Crystal, Symmetry, Case, Method, Remark, Result
Sn5S2Se2Te, R3m, "biaxial ε∥ = -2.4%, (10-10) plane", DFT (r2SCAN), "doubtful: differences from other cells or methods may come from unequal k-meshes, smearings or other settings", lowest zone-centre optic mode frequency (negative when imaginary) -69.78 1/cm
SrIn2S2Se2, Cccm, -, HSE12, -, theoretical bandgap energy 3.2 eV